First-principles data

Crystal; Space group; Theory; Calculated least direct gap [eV]
RbTlS2; I4/mcm; HSE06 hybrid DFT; 2.37